DFT results

HSE12 run on HfPtNiSi2 (space group I-4m2) finished: lowest optical phonon at the zone centre (negative if imaginary) = -30.28 cm⁻¹